Q: What does WC give for A15 Cr₃Ge (remark: doubtful: it includes the strain energy of another functional's geometry)?
A: The relative total energy (Pm3̄m phase taken as zero) is -281.2 meV/atom.

Q: What does SCAN give for ScIn₃O₆ (R3̄, No. 148) (ordering with R3̄ symmetry, 50% of pairs unlike) (remark: doubtful)?
A: The hole eff. mass (directional harmonic avg.) is 1.971 m₀.

Q: What does AM05 give for PbSi₅Ge₆ (P3m1, No. 156) (+1% axial strain in the [0001] direction)?
A: The N(E) within ~0.4 eV of EF is 0.126 states/eV per atom, the E(ε) − E(0) is 0.607 meV/atom and the applied uniaxial stress (σ > 0 for tension) is 0.907 GPa.

Task: estimate the DFT-PBEsol result for PbSrO₂ (R3̄m, No. 166) (pressure: 4 GPa).
Answer: G_VRH 56.79 GPa, Hill Young's modulus EH 146.8 GPa, elastic stiffness constant C11 189.4 GPa, elastic stiffness constant C12 72.36 GPa and elastic stiffness constant C13 89.64 GPa

Q: What does DFT-PBE give for BeCu₂Ni (P4/mmm, No. 123)?
A: The theoretical density is 7.606 g/cc, the average nearest-neighbor distance ⟨dNN⟩ is 2.431 Å, the lattice parameter a is 3.438 Å, the length of lattice vector c is 3.598 Å and the average nearest-neighbor distance at the 12-coordinate Be site is 2.469 Å.

Task: estimate the PET-OMAD-S (machine-learned potential) result for Sn₆SSe₂Te₃ (C2/m, No. 12).
Answer: G_VRH 24.83 GPa and Hill Young's modulus EH 63.48 GPa

Task: estimate the DFT-PBEsol result for Mg2Pd (P6222).
Answer: cell volume per atom 18.7 Å³ per atom

Task: estimate the DFT (r2SCAN) result for Zn₂HgMgTe₄ (P4̄m2, No. 115) (-2.25% uniaxial deformation along [100], cell otherwise fixed).
Answer: hole eff. mass (directional harmonic avg.) 0.247 m₀, E(ε) − E(0) 3.756 meV/atom and applied uniaxial stress (σ > 0 for tension) -1.726 GPa

Q: What does DFT (LDA) give for VSnGe₂ (P4̄m2, No. 115) (cell parameters taken from SnSiGe₂)?
A: The total magnetic moment per atom is 0.19 Bohr magnetons per atom.

Task: estimate the PBE+D3(BJ) result for NbTiS4 (P-6m2).
Answer: cell volume per atom 18.5 Å³ per atom

Q: What does DFT-PBE give for TiGe3O8 (Immm)?
A: The hole eff. mass (directional harmonic avg.) is 1.546 m₀.

Task: estimate the WC result for Mg3WO6 (R-3) (remark: doubtful).
Answer: average electron effective mass 1.78 m₀

Q: What does MACE-MPA-0 (machine-learned potential) give for Al₂ScYO₆ (I4̄2m, No. 121)?
A: The cell volume per atom is 9.9 Å³ per atom.

Task: estimate the PET-OMat-S (machine-learned potential) result for Cu₂SSe (P3m1, No. 156) (pressure: 10 GPa).
Answer: cell volume per atom 16.7 Å³ per atom

Task: estimate the EAM (force field) result for NiPtFe₂ (Pmmm, No. 47).
Answer: cell volume per atom 11.8 Å³ per atom

Q: What does GW (G₀W₀@PBE) give for InBN2 (P-62m)?
A: The computed Eg^dir is 2.066 eV.